{"compound": "α-ZrNBr", "method": "r²SCAN+rVV10", "shear modulus [GPa]": 30, "Young's modulus [GPa]": 73}
{"compound": "AgHg2BS4", "space_group": "Pmn2_1", "method": "r²SCAN+rVV10", "shear modulus [GPa]": 20, "Young's modulus [GPa]": 56}
{"compound": "Y3As2Te", "space_group": "P-3m1", "method": "r2SCAN meta-GGA", "shear modulus [GPa]": 50, "Young's modulus [GPa]": 123}
{"compound": "HfNb3C4", "space_group": "C2/m", "method": "r2SCAN meta-GGA", "shear modulus [GPa]": 210, "Young's modulus [GPa]": 510}
{"compound": "RbVO3", "space_group": "Pbcm", "method": "r²SCAN+U", "shear modulus [GPa]": 14, "Young's modulus [GPa]": 35}
{"compound": "Ba2ZnMoO6", "space_group": "Fm-3m", "method": "r²SCAN+U", "shear modulus [GPa]": 63, "Young's modulus [GPa]": 164}
{"compound": "Ba3Te2Cl", "space_group": "I4/mmm", "method": "r²SCAN+rVV10", "shear modulus [GPa]": 17, "Young's modulus [GPa]": 43}
{"compound": "Zr3CBi", "space_group": "Cmcm", "method": "r2SCAN meta-GGA", "shear modulus [GPa]": 65, "Young's modulus [GPa]": 166}
{"compound": "Ca8La8Mn7Fe8GeO48", "space_group": "P1", "method": "r²SCAN+U", "shear modulus [GPa]": 96, "Young's modulus [GPa]": 245}
{"compound": "Ni5Si", "space_group": "Cmmm", "method": "r2SCAN meta-GGA", "shear modulus [GPa]": 100, "Young's modulus [GPa]": 261}
{"compound": "Ag3InGa2Se6", "space_group": "I-4", "method": "r²SCAN+rVV10", "shear modulus [GPa]": 14, "Young's modulus [GPa]": 38}
{"compound": "CuZnGaSe3", "space_group": "I-42d", "method": "r2SCAN meta-GGA", "shear modulus [GPa]": 31, "Young's modulus [GPa]": 82}
{"compound": "Ca2CuO3", "space_group": "Immm", "method": "r²SCAN+rVV10", "shear modulus [GPa]": 74, "Young's modulus [GPa]": 186}
{"compound": "Ta5Ni", "space_group": "C2/m", "method": "r2SCAN meta-GGA", "shear modulus [GPa]": 65, "Young's modulus [GPa]": 176}
{"compound": "Nd4GeSe3", "space_group": "I4/mmm", "method": "r2SCAN meta-GGA", "shear modulus [GPa]": 45, "Young's modulus [GPa]": 111}
{"compound": "MgZrO3", "space_group": "R32", "method": "r²SCAN+rVV10", "shear modulus [GPa]": 76, "Young's modulus [GPa]": 198}
{"compound": "MoP2O7", "space_group": "C2", "method": "r²SCAN+U", "shear modulus [GPa]": 50, "Young's modulus [GPa]": 134}
{"compound": "Rb4CdP2", "space_group": "R-3m", "method": "r²SCAN+rVV10", "shear modulus [GPa]": 7, "Young's modulus [GPa]": 19}
{"compound": "CsSnSbTe3", "space_group": "P2_1/m", "method": "r²SCAN+rVV10", "shear modulus [GPa]": 12, "Young's modulus [GPa]": 30}
{"compound": "YMg2Pt", "space_group": "Cmcm", "method": "r2SCAN meta-GGA", "shear modulus [GPa]": 32, "Young's modulus [GPa]": 84}
{"compound": "MnGa3(NO2)4(NO3)16", "space_group": "P1", "method": "r²SCAN+rVV10", "shear modulus [GPa]": 8, "Young's modulus [GPa]": 21}
{"compound": "Ca2AlO3Cl", "space_group": "P4/nmm", "method": "r2SCAN meta-GGA", "shear modulus [GPa]": 45, "Young's modulus [GPa]": 107}
{"compound": "Ru7B3", "space_group": "P6_3mc", "method": "GGA-PBEsol", "shear modulus [GPa]": 116, "Young's modulus [GPa]": 311}
{"compound": "HfCrB4", "space_group": "Pbam", "method": "r2SCAN meta-GGA", "shear modulus [GPa]": 219, "Young's modulus [GPa]": 512}
{"compound": "fergusonite LaNbO4", "space_group": "C2/c", "method": "r2SCAN meta-GGA", "shear modulus [GPa]": 39, "Young's modulus [GPa]": 104}
{"compound": "cubic RuO4", "method": "r2SCAN meta-GGA", "shear modulus [GPa]": 7, "Young's modulus [GPa]": 17}
{"compound": "CoTe7S7O29(SO3)", "space_group": "P1", "method": "r2SCAN meta-GGA", "shear modulus [GPa]": 19, "Young's modulus [GPa]": 46}
{"compound": "Mo16CoNi31", "space_group": "Fmm2", "method": "r2SCAN meta-GGA", "shear modulus [GPa]": 105, "Young's modulus [GPa]": 276}
{"compound": "Y4AgSe3", "space_group": "R-3m", "method": "r2SCAN meta-GGA", "shear modulus [GPa]": 39, "Young's modulus [GPa]": 100}
{"compound": "TiNiRh2", "space_group": "P4/mmm", "method": "r2SCAN meta-GGA", "shear modulus [GPa]": 119, "Young's modulus [GPa]": 305}
{"compound": "Dy3Cu4Sn4", "space_group": "Immm", "method": "r2SCAN meta-GGA", "shear modulus [GPa]": 52, "Young's modulus [GPa]": 131}
{"compound": "MgCdSeS", "space_group": "Pca2_1", "method": "r2SCAN meta-GGA", "shear modulus [GPa]": 18, "Young's modulus [GPa]": 47}